Computed values

BaS (P63/mmc), +2.4% uniaxial strain along [1-100] / DFT (PBEsol) / total energy per atom referenced to zero strain: 2.956 meV/atom / uniaxial stress σ (positive in tension): 1.311 GPa
BaPbZr2O6 (Amm2), +1.2% biaxial strain in the (001) plane / PET-OMat-S (machine-learned potential) / total energy per atom referenced to zero strain: 3.453 meV/atom / average in-plane stress (tensile positive): 3.091 GPa